Calculated properties

RbCd<sub>2</sub>Zn<sub>2</sub>Sb<sub>3</sub> (R-3m)
functional: HSE06
calculated least direct gap: 0.73 eV

Li<sub>2</sub>La<sub>2</sub>V<sub>3</sub>O<sub>10</sub> (I4/mmm)
functional: r²SCAN+U
volume: 10.9 Å³ per atom